| Crystal | Space group | Theory | Remark | Result |
|---|---|---|---|---|
| CsPdO6Cl | No. 149 | r2SCAN | without LO-TO splitting | maximum zone-center phonon frequency (no LO-TO splitting) 733 cm^-1 |
| HfNb4Mo | No. 38 | r2SCAN | - | density 9.823 g/cm3; mean NN distance 2.792 Å; lattice parameter along the a axis 3.298 Å; cell length b 4.716 Å; cell parameter along the c axis 14.04 Å; average distance d_avg from Hf to the 12 nearest atoms 3.044 Å |
| CuAl2AsS2 | No. 119 | PET-OMAD-S (machine-learned potential) | - | bulk elastic modulus 81 GPa |
| ZrSn7O16 | No. 1 | MACE-MPA-0 (machine-learned potential) | - | volume 11.4 Å^3/atom |